First-principles data

At the HISS level, interstitial H in amorphous Ga-Zn-O with an Ga/Zn atomic ratio of 1/1 (32 potential electron traps sampled, Fermi level at the conduction band bottom) (remark: a learned potential made the glass) shows a share of sites whose stable charge is -1 of 72 % and a share of sites whose stable charge is +1 of 28 %.

According to DD-PBE0, interstitial H in amorphous InGaZnO4 of low density (4.75 g/cm³) (32 sampled sites that can trap electrons, Fermi level at the conduction band minimum) (remark: a learned potential made the glass) has a share of sites whose stable charge is -1 of 94 % and a share of sites whose stable charge is +1 of 6 %.